Calculated properties

MgRhZn (001) (I4/mmm), 6.8 Å thin film by GGA-PBEsol (remark: doubtful) → density of electronic states g(E) within roughly 0.2 eV on either side of the Fermi level 0.334 states/eV per atom